crystal & space group & method & remark & E$_{mix}$ (ref. Ir$_4$Rh$_3$ and Ir$_4$Ag$_3$, both I4/mmm) [meV/atom] \\
\hline
Ir$_8$Ag$_5$Rh & Amm2, #38 & BEEF-vdW & doubtful: it includes the strain energy of another functional's geometry & 62.04 \\